At the HSE12s level, ordered Al2S2Te0.5Se0.5 in Cm, No. 8 (remark: doubtful: it includes the strain energy of another functional's geometry) shows an energy of mixing from Al2S2Se and Al2S2Te in the C2/m structure of 4.645 meV/atom.